Calculated properties

Formula & Space group & System & Theory & Result \\
\hline
Zr3Hf3GeSi2 & P-62m, #189 & in the unit cell of Hf3Ti3GeSi2 & PET-OMat-S (machine-learned potential) & shear modulus (VRH average) 69.21 GPa; Young's modulus (Voigt–Reuss–Hill average) 186.0 GPa; stiffness matrix element C11 290.2 GPa; stiffness matrix element C12 157.3 GPa; stiffness matrix element C13 166.7 GPa; stiffness matrix element C33 233.6 GPa \\
Ru2CeBP & Cmcm, #63 & - & MACE-MPA-0 (machine-learned potential) & shear modulus (VRH average) 64.57 GPa; Young's modulus (Voigt–Reuss–Hill average) 172.2 GPa; Poisson's ratio ν_H in the Hill approximation 0.334; speed of sound (longitudinal, polycrystalline) 5.616 km s⁻¹; transverse elastic wave velocity in the polycrystal 2.804 km s⁻¹; θ_D from the mean sound velocity 375.4 K \\
Ga6Ba & Cmcm, #63 & - & PET-OMAD-S (machine-learned potential) & shear modulus (VRH average) 16.77 GPa; Young's modulus (Voigt–Reuss–Hill average) 45.23 GPa; Poisson's ratio ν_H in the Hill approximation 0.348; speed of sound (longitudinal, polycrystalline) 3.420 km s⁻¹; transverse elastic wave velocity in the polycrystal 1.650 km s⁻¹; θ_D from the mean sound velocity 198.9 K \\
Ga2Al4Sb5As & Cm & - & PET-MAD-S 1.6 (machine-learned potential) & shear modulus (VRH average) 29.52 GPa; Young's modulus (Voigt–Reuss–Hill average) 74.60 GPa; Poisson's ratio ν_H in the Hill approximation 0.264; Vickers hardness predicted by an empirical model 4.458 GPa; speed of sound (longitudinal, polycrystalline) 4.487 km s⁻¹; transverse elastic wave velocity in the polycrystal 2.542 km s⁻¹ \\
InPt2Cr & P4/mmm, #123 & - & DFT-r2SCAN & shear modulus (VRH average) 71.28 GPa; Young's modulus (Voigt–Reuss–Hill average) 188.1 GPa; largest atomic spin magnetic moment 3.790 μ_B; Poisson's ratio ν_H in the Hill approximation 0.320; speed of sound (longitudinal, polycrystalline) 4.347 km s⁻¹; transverse elastic wave velocity in the polycrystal 2.239 km s⁻¹ \\
GeSi4C5 & P3m1, #156 & in the unit cell of SnSi4C5 & GFN1-xTB (tight binding) & shear modulus (VRH average) 127.9 GPa; Young's modulus (Voigt–Reuss–Hill average) 311.4 GPa; stiffness matrix element C11 375.6 GPa; stiffness matrix element C12 107.3 GPa; stiffness matrix element C13 70.61 GPa \\
Ga2CdS2Se2 & P1, #1 & in the unit cell of MnGa2S2Se2 & DFT-r2SCAN & shear modulus (VRH average) 23.25 GPa; Young's modulus (Voigt–Reuss–Hill average) 60.06 GPa; Poisson's ratio ν_H in the Hill approximation 0.292; speed of sound (longitudinal, polycrystalline) 4.067 km s⁻¹; transverse elastic wave velocity in the polycrystal 2.206 km s⁻¹ \\
Sc2PSb & P6_3/mmc, #194 & in the unit cell of Sc2PBi & PET-OMat-S (machine-learned potential) & shear modulus (VRH average) 31.46 GPa; Young's modulus (Voigt–Reuss–Hill average) 81.73 GPa; stiffness matrix element C11 90.51 GPa; stiffness matrix element C12 48.73 GPa; stiffness matrix element C13 55.88 GPa; stiffness matrix element C33 113.6 GPa \\
LiHF2 (lithium hydrogen fluoride) & R-3m, #166 & - & DFT (LDA) & shear modulus (VRH average) 15.22 GPa; Young's modulus (Voigt–Reuss–Hill average) 42.19 GPa; Poisson's ratio ν_H in the Hill approximation 0.386 \\
Pb6S5Se & C2/m, #12 & - & SevenNet-l3i5 (machine-learned potential) & shear modulus (VRH average) 24.02 GPa; Young's modulus (Voigt–Reuss–Hill average) 62.32 GPa; Poisson's ratio ν_H in the Hill approximation 0.297; speed of sound (longitudinal, polycrystalline) 3.346 km s⁻¹; transverse elastic wave velocity in the polycrystal 1.798 km s⁻¹; θ_D from the mean sound velocity 197.7 K \\
WMoIn2N6 & R3, #146 & - & PET-OMat-S (machine-learned potential) & shear modulus (VRH average) 54.36 GPa; Young's modulus (Voigt–Reuss–Hill average) 146.0 GPa; stiffness matrix element C11 305.7 GPa; stiffness matrix element C12 145.0 GPa; stiffness matrix element C13 91.07 GPa; stiffness matrix element C33 189.2 GPa \\
PtMn5 & P-62m, #189 & - & SevenNet-l3i5 (machine-learned potential) & shear modulus (VRH average) 74.23 GPa; Young's modulus (Voigt–Reuss–Hill average) 204.9 GPa; stiffness matrix element C11 390.4 GPa; stiffness matrix element C12 251.6 GPa; stiffness matrix element C13 203.6 GPa; stiffness matrix element C33 463.8 GPa \\